First-principles data

According to PBEsol, a Bi-for-Pb substitution (Bi$_{Pb}$) in NaHgPbSb (F$\bar{4}$3m) (Bi doping level: 12.5%) has a calculated energy gap between occupied and unoccupied states of 0.000 eV.
At the PBEsol level, O substituting for N (next to 4 In) in In4GaAlN6 (R3) (1 in 12) shows a calculated energy gap between occupied and unoccupied states of 0.000 eV.
At the DSH level, a P-for-O substitution (P$_{O}$) (site 2 of 3) in CaSeO$_{3}$ (P2$_{1}$/c) (1/24 substitution) shows a calculated energy gap between occupied and unoccupied states of 3.643 eV, a total spin moment per cell of 1 Bohr magnetons and a largest local spin magnetic moment μ$_{spin}$ of 0.411 Bohr magnetons.
At the PBEsol level, a Rh-for-Mo substitution (Rh$_{Mo}$) in wolframite-type NiMoO$_{4}$ (1/8 substitution) (remark: not the ground state; doubtful: the moment doesn't fit the electron count, so bands are partly filled on this k-mesh) shows a calculated energy gap between occupied and unoccupied states of 0.000 eV.
At the HSE06 level, SrV$_{3}$O$_{7}$ (Pmmn) shows a calculated energy gap between occupied and unoccupied states of 3.643 eV and a largest local spin magnetic moment μ$_{spin}$ of 0.773 Bohr magnetons.
At the LDA level, a Pd-for-Ga substitution (Pd$_{Ga}$) in chalcopyrite CuGaTe$_{2}$ (1/10 substitution) shows a calculated energy gap between occupied and unoccupied states of 0.000 eV.
At the HSE06 level, a neutral Te interstitial in Cd3Hg2ZnTe6 (Pm) (24-atom cell) (remark: doubtful: the cell, or its vacuum, may be too small for this result) shows a calculated energy gap between occupied and unoccupied states of 0.000 eV.
According to r2SCAN+D3(BJ)-ATM, a Bi-for-Te substitution (Bi$_{Te}$) (site 2 of 2) in ordered GaTe$_{0.25}$Se$_{0.625}$S$_{0.125}$ (P1) (1/4 substitution) (remark: doubtful: the moment doesn't fit the electron count, so bands are partly filled on this k-mesh) has a calculated energy gap between occupied and unoccupied states of 0.000 eV.
At the vdW-DF-cx level, Cu2InAlSe4 (I-42m) shows a calculated energy gap between occupied and unoccupied states of 0.074 eV.
According to PBEsol, neutral Xe in an interstitial position (Xe$_{i}$) in LiRuF$_{6}$ (P312) (24 atoms/cell) has a calculated energy gap between occupied and unoccupied states of 0.064 eV.
At the WC level, the neutral Si vacancy (V$_{Si}$) (next to 4 Si) in a sheet of Si$_{2}$Te (24 atoms/cell) shows a calculated energy gap between occupied and unoccupied states of 0.000 eV.
At the PBEsol level, a neutral Cd vacancy (site 1 of 5) in Cd5ZnS3Se3 (P3m1) (36-atom cell) shows a calculated energy gap between occupied and unoccupied states of 0.000 eV.